DFT results

PtAl (space group P213), free-standing 2.93 nm thick (100) film, 24 atomic layers, both faces Al/Pt-terminated and cut 0.92 Å above the next Al/Pt layer, 300 K, current along the more conductive in-plane <100> axis | RPBE on rescaled r2SCAN geometries (remark: not checked against measurements) | ballistic conductance per width (Fermi level shifted by -0.2 eV) 12.1 G₀/nm | ballistic conductance per width (Fermi level shifted by -0.1 eV) 9.08 G₀/nm | ballistic conductance per width (Fermi level shifted by +0.1 eV) 7.36 G₀/nm | ballistic conductance per width (Fermi level shifted by +0.2 eV) 8.27 G₀/nm
MoSi2 (space group I4/mmm), free-standing 0.78 nm thick (001) film, 6 atomic layers, both faces Si-terminated and cut 1.29 Å above the next Mo layer, with 9.7 Cl atoms/nm² adsorbed in an ordered layer on the top face, 300 K, current along [110] | RPBE on rescaled r2SCAN geometries (remark: not checked against measurements; the adsorbed atoms are so close that they probably repel and overlap) | ballistic conductance per width (Fermi level shifted by -0.2 eV) 4.65 G₀/nm | ballistic conductance per width (Fermi level shifted by -0.1 eV) 4.80 G₀/nm | ballistic conductance per width (Fermi level shifted by +0.1 eV) 7.36 G₀/nm | ballistic conductance per width (Fermi level shifted by +0.2 eV) 5.16 G₀/nm
WC (space group P-6m2), free-standing 1.85 nm thick (0001) film, 13 atomic layers, both faces W-terminated, 300 K, current along [1-100] | PBEsol on rescaled r2SCAN geometries (remark: not checked against measurements) | ballistic conductance per width 8.83 G₀/nm | ballistic conductance per cross-sectional area 0.372 ×10¹⁵ S/m² | ratio to the bulk's ballistic conductance per area 1.23 | ratio to the bulk's conductivity (at the same constant relaxation time) 1.25
NiSi2 (space group Fm-3m), free-standing 0.38 nm thick (110) film, 2 atomic layers, 300 K, current along [1-10] | RPBE on rescaled r2SCAN geometries (remark: not checked against measurements) | ballistic conductance per width (Fermi level shifted by -0.2 eV) 2.28 G₀/nm | ballistic conductance per width (Fermi level shifted by -0.1 eV) 2.16 G₀/nm | ballistic conductance per width (Fermi level shifted by +0.1 eV) 2.87 G₀/nm | ballistic conductance per width (Fermi level shifted by +0.2 eV) 3.58 G₀/nm